Simulation summary

## an extra Al atom in amorphous TaC, relaxed from the largest voids, mean over sites
RPBE on r2SCAN geometries results
remark: not checked against measurements; a learned potential made the glass; the glass settled further at some sites
E_sol vs. bulk Al: -0.33 eV

## an O vacancy with 2 Al in place of 2 Hf beside it near the interface of monoclinic HfO2(001) on amorphous SiO2, 0.7 Å into the monoclinic HfO2 from interface 1
TASK results
remark: one site in one model; shallow levels aren't counted
lowest-energy charge state with the Fermi level at the valence-band maximum of monoclinic HfO2: 2 e
lowest-formation-energy charge state for EF at the conduction band edge of m-HfO2: -2 e

## one N atom replacing one O atom in amorphous In-Zn oxide (In:Zn atomic ratio 1:5), site-averaged
r2SCAN results
remark: a learned potential made the glass; not checked against measurements, and a related check on crystals missed; the sites that gave a value needn't be typical
O-vacancy filling reaction energy vs. ½N2 (q_empty = 0, q_filled = -1, EF at CBM, favorable below zero): 0.63 eV
O-vacancy filling reaction energy vs. ½N2 (q_empty = +2, q_filled = -1, EF at CBM, favorable below zero): 1.37 eV

## the gas-phase reaction InMe2(acac) → InMe2 + acac, acac: acetylacetonato
ωB97M(2)//PBE0-D3(BJ) results
remark: not checked against measurements
DH_298 (bond dissociation enthalpy): 405.8 kJ mol⁻¹